DFT results

Task: estimate the r²SCAN with HSE06 band edges result for a ruthenium interstitial defect in MgZn$_{7}$Se$_{8}$ [F-43m] (chemically ordered alloy, growth conditions giving the lowest formation energy, Δμ(Ru) = 0 eV with respect to elemental Ru) (remark: a lower state may be missing; an unsure finite-size correction; not checked against measurements).
Answer: E$_{form}$ at the VBM (q = +3) 1.46 eV

Q: What does r²SCAN with HSE06 band edges give for manganese replacing gallium in luzonite Ga$_{3}$AlAs$_{4}$ [P-43m] (alloy with ordered site occupancies, growth conditions best suited to forming the defect, μ_Mn − μ_Mn(elemental) = -1.03 eV, μ_Ga − μ_Ga(elemental) = -0.9 eV) (remark: the defect may not keep this charge in a larger cell; not checked against measurements)?
A: The E$_{form}$ at the VBM (q = +2) is 2.05 eV, the E$_{form}$ at the VBM (q = +1) is 1.54 eV and the E$_{form}$ at the VBM (q = -2) is 3.98 eV.

Task: estimate the r²SCAN+rVV10 with HSE06 band edges result for a titanium interstitial defect in BiSbTe$_{3}$ [P2/m] (chemically ordered alloy, growth conditions giving the lowest formation energy, Δμ(Ti) = -2.07 eV with respect to elemental Ti) (remark: an unsure finite-size correction; a lower state may be missing; not checked against measurements).
Answer: E$_{form}$ at the VBM (q = +4) 0.85 eV, E$_{form}$ at the VBM (q = +3) 0.85 eV, E$_{form}$ at the VBM (q = +2) 1.15 eV, E$_{form}$ at the VBM (q = +1) 1.75 eV, E$_{form}$ at the VBM (q = 0) 2.34 eV and defect formation energy at mid-gap 1.76 eV

Task: estimate the r²SCAN with HSE06 band edges result for potassium replacing titanium in rhombohedral BTO [R3m] (at the chemical-potential limit giving the lowest formation energy, Δμ(K) = -1.88 eV, Δμ(Ti) = -8.9 eV (elemental references)) (remark: not checked against measurements).
Answer: E$_{form}$ at the VBM (q = +1) 3.49 eV, E$_{form}$ at the VBM (q = -1) 5.44 eV, E$_{form}$ at the VBM (q = -3) 7.92 eV and defect formation energy at mid-gap 1.98 eV

Task: estimate the HSE06 result for a manganese interstitial defect in HZO [P-1] (ordered alloy, chemical potentials referenced to the elemental phases) (remark: a lower state may be missing; a hybrid suits this metal reservoir poorly; not checked against measurements).
Answer: E$_{form}$ at the VBM (q = 0) 3.71 eV and E$_{form}$ at the VBM (q = -1) 8.65 eV

Task: estimate the r²SCAN+rVV10 with HSE06 band edges result for gold replacing cadmium in Mg$_{3}$CdTe$_{4}$ [P-43m] (ordered alloy, μ(Au) = 0 eV, μ(Cd) = 0 eV, with μ = 0 for each pure element) (remark: not checked against measurements).
Answer: E$_{form}$ at the VBM (q = -1) 3.13 eV and defect formation energy at mid-gap 1.75 eV

Task: estimate the r²SCAN+rVV10 with HSE06 band edges result for interstitial C in galena (PbS) [Fm-3m] (in the growth that favours it most, with chemical potentials relative to the elements of 0 eV for C) (remark: a lower state may be missing; not checked against measurements).
Answer: E$_{form}$ at the VBM (q = +4) 3.57 eV, E$_{form}$ at the VBM (q = +3) 3.80 eV, E$_{form}$ at the VBM (q = +2) 3.97 eV, E$_{form}$ at the VBM (q = +1) 4.17 eV, E$_{form}$ at the VBM (q = 0) 4.42 eV and E$_{form}$ at the VBM (q = -1) 5.09 eV

Q: What does r²SCAN+rVV10 with HSE06 band edges give for sodium replacing bismuth in rhombohedral bismuth(III) selenide [R-3m] (at the chemical-potential limit giving the lowest formation energy, Δμ(Na) = -2.33 eV, Δμ(Bi) = -1.09 eV (elemental references)) (remark: not checked against measurements)?
A: The E$_{form}$ at the VBM (q = +2) is 1.85 eV, the E$_{form}$ at the VBM (q = -2) is 1.37 eV and the defect formation energy at mid-gap is 0.56 eV.